Simulation summary

According to DFT (r2SCAN), Sc2MnPtC (space group P4/mmm) has a formation energy per atom of -0.79 eV atom⁻¹.

At the DFT (r2SCAN) level, Rh4IrPd (space group P4/mmm) shows a formation energy per atom of 0.03 eV atom⁻¹.

According to DFT (r2SCAN), Rh5IrPt6 (space group Immm) has a formation energy per atom of 0.00 eV atom⁻¹.

At the DFT (r2SCAN) level, La5Pd5Ag2 (space group C2/m) shows a formation energy per atom of -0.67 eV atom⁻¹.

According to DFT (r2SCAN), Ba6RhAu2O (space group P21/c) has a formation energy per atom of -0.90 eV atom⁻¹.

At the DFT (r2SCAN) level, LiLaF4 (space group I41/a) shows a formation energy per atom of -4.02 eV atom⁻¹.

At the r2SCAN+U level, CeUCl6 (space group P-6) shows a formation energy per atom of -2.52 eV atom⁻¹.

At the r2SCAN+rVV10 level, C24H24Cu2N6O12 (space group P-1) shows a formation energy per atom of -0.29 eV atom⁻¹.